{"compound": "ScNbO4", "space_group": "Pnc2", "method": "HSE06 hybrid DFT", "net magnetic moment μ [μB per atom]": 0.00}
{"compound": "LiYS2", "space_group": "R-3m", "method": "r²SCAN with the gap of HSE06, with independent particles", "k_film(248 nm)": 1.33, "index of refraction of the film at 248 nm": 2.36}
{"compound": "AgGe2SbTe4", "space_group": "R-3m", "system": "(0001) surface", "method": "r2SCAN meta-GGA", "surface energy [J/m^2]": 0.20}
{"compound": "Cs2Zn3Se4", "space_group": "Ibam", "system": "temperature: 300", "method": "r2SCAN meta-GGA", "r2SCAN-BTE phonon thermal conductivity at 300 K, maximised over all directions [W/m·K]": 1.30, "direction-averaged phonon thermal conductivity of the isotopically pure crystal at 300 K from the Boltzmann transport equation with r2SCAN [W/m·K]": 1.13, "Γ_4ph/Γ_total of heat-carrying phonons at 300 K (r2SCAN, BTE) [%]": 13.0, "phonon mean-free-path at a normalised accumulated thermal conductivity of 0.5 at 300 K (Peierls–Boltzmann equation, r²SCAN) [nm]": 13.6, "r2SCAN-BTE κl ∥ a at 300 K [W/m·K]": 1.30, "lattice thermal cond. κ_latt ∥ b (T = 300 K, r2SCAN, Boltzmann eq.) [W/m·K]": 1.24}
{"compound": "BaMg2Sb2", "space_group": "P-3m1", "system": "carriers: electrons", "method": "full matrix elements in PBEsol, on HSE06's bands", "electron mobility calculated with full electron–phonon matrix elements [cm²/(V s)]": 93}
{"compound": "MoSe2", "space_group": "P63mc", "method": "r²SCAN+rVV10", "net magnetic moment μ [μB per atom]": 0.00}
{"compound": "ScW2C3(0001) slab", "space_group": "P63/mmc", "method": "DFT (PBEsol)", "surface energy [J/m^2]": 3.59}
{"compound": "Tl4Si2Te5Se", "space_group": "P-1", "method": "r²SCAN+rVV10", "theoretical band gap [eV]": 1.01}